Computed values

According to PBEsol, Au₂YCaGe₂ [P3̄m1, No. 164] (remark: without LO-TO splitting) has a highest Γ-point phonon frequency of 203 cm^-1. At the r²SCAN+D3(BJ) level, Xe [P63/mmc] (at 3 GPa) (remark: without LO-TO splitting) shows a highest Γ-point phonon frequency of 89 cm^-1. According to PBEsol, cubic strontium chloride (+1.2% biaxial strain in the (111) plane) (remark: without LO-TO splitting) has a highest Γ-point phonon frequency of 179 cm^-1. At the PBEsol level, GaRh₂Ta [P4/mmm, No. 123] (remark: without LO-TO splitting) shows a highest Γ-point phonon frequency of 223 cm^-1. At the MACE-MPA-0 (machine-learned potential) level, Cu₂PdSr [R3̄m, No. 166] (remark: without LO-TO splitting) shows a highest Γ-point phonon frequency of 190 cm^-1. At the HSE06 level, Ga₃CuAs₂Te₂ [P4̄m2, No. 115] (remark: without LO-TO splitting) shows a highest Γ-point phonon frequency of 262 cm^-1. According to LDA, magnesium acetylide [P4₂/mnm, No. 136] (-0.5% biaxial strain in the (001) plane) (remark: without LO-TO splitting) has a highest Γ-point phonon frequency of 1989 cm^-1. At the r2SCAN level, Cu₂Mg₂Sr [I4/mmm, No. 139] (remark: without LO-TO splitting) shows a highest Γ-point phonon frequency of 262 cm^-1. According to PBEsol, GaNiGe [P4/nmm, No. 129] (remark: without LO-TO splitting) has a highest Γ-point phonon frequency of 265 cm^-1. At the GFN1-xTB (tight binding) level, B₂NP [P3m1, No. 156] (remark: without LO-TO splitting) shows a highest Γ-point phonon frequency of 938 cm^-1. According to MACE-MPA-0 (machine-learned potential), Bi₂Mg₂RbCs [P4mm, No. 99] (remark: without LO-TO splitting) has a highest Γ-point phonon frequency of 210 cm^-1. According to r2SCAN, BaFBr [Pnma, No. 62] (remark: without LO-TO splitting) has a highest Γ-point phonon frequency of 271 cm^-1. At the r2SCAN level, Li4Cl3Br [Pm-3m] (-1.2% biaxial strain in the (001) plane) (remark: without LO-TO splitting) shows a highest Γ-point phonon frequency of 315 cm^-1. According to PBEsol, CuCo₂Y₂ [Immm, No. 71] (on the lattice of Y2Ir2Cu) (remark: without LO-TO splitting) has a highest Γ-point phonon frequency of 193 cm^-1. According to r2SCAN, Al₂B₅N₆P [R3m, No. 160] (remark: without LO-TO splitting) has a highest Γ-point phonon frequency of 1201 cm^-1. According to SevenNet-l3i5 (machine-learned potential), PbNi₂O₄ [Fd3̄m, No. 227] (remark: without LO-TO splitting) has a highest Γ-point phonon frequency of 500 cm^-1. According to PET-OMAD-S (machine-learned potential), Mo₃TaTi₂ [Cmmm, No. 65] (+2% uniaxial strain along [100], other dimensions held) (remark: without LO-TO splitting) has a highest Γ-point phonon frequency of 263 cm^-1. At the Hartree-Fock level, defect chalcopyrite CdAl2Se4 [I-4] (on the lattice of MgAl2Se4) (remark: without LO-TO splitting) shows a highest Γ-point phonon frequency of 389 cm^-1. According to r2SCAN, Mo3W3Pt2 [R32] (on the lattice of Ta3Mo3Pt2) (remark: without LO-TO splitting) has a highest Γ-point phonon frequency of 218 cm^-1. According to r2SCAN, Ga₃In₃N₄Sb₂ [P3m1, No. 156] (remark: without LO-TO splitting) has a highest Γ-point phonon frequency of 681 cm^-1. According to r2SCAN, ScAsSe₃ [P2₁/m, No. 11] (remark: without LO-TO splitting) has a highest Γ-point phonon frequency of 283 cm^-1. According to MACE-MPA-0 (machine-learned potential), AuYBaTe₃ [Cmcm, No. 63] (remark: without LO-TO splitting) has a highest Γ-point phonon frequency of 149 cm^-1. According to r²SCAN+D3(BJ), SnPtS2Se2 [P3m1] (remark: without LO-TO splitting) has a highest Γ-point phonon frequency of 335 cm^-1. At the PET-MAD-S 1.6 (machine-learned potential) level, ZnAuAl₂Ba [I4mm, No. 107] (remark: without LO-TO splitting) shows a highest Γ-point phonon frequency of 245 cm^-1. According to HSE06, BaLaGa2O6 [Fm-3m] (remark: without LO-TO splitting) has a highest Γ-point phonon frequency of 731 cm^-1. According to PBEsol, BiIn₂Ni₃ [P6/mmm, No. 191] (remark: without LO-TO splitting) has a highest Γ-point phonon frequency of 235 cm^-1. According to HSE06, Cd₂YAsO₆ [R3, No. 146] (remark: without LO-TO splitting) has a highest Γ-point phonon frequency of 753 cm^-1. According to HISS+SOC, ZnCoBa₂N [P4/mmm, No. 123] (remark: without LO-TO splitting) has a highest Γ-point phonon frequency of 764 cm^-1. According to HSE06, Mn₃Mg₃Se₄Te₂ [P3m1, No. 156] (remark: not the ground state; without LO-TO splitting) has a highest Γ-point phonon frequency of 308 cm^-1. According to PBEsol, PbAg₅ [R32, No. 155] (remark: without LO-TO splitting) has a highest Γ-point phonon frequency of 153 cm^-1. At the PBEsol level, Al₃GaN₂Sb₂ [P4̄m2, No. 115] (remark: without LO-TO splitting) shows a highest Γ-point phonon frequency of 661 cm^-1. According to r2SCAN, Rh₂Cr [Cmcm, No. 63] (remark: without LO-TO splitting) has a highest Γ-point phonon frequency of 271 cm^-1.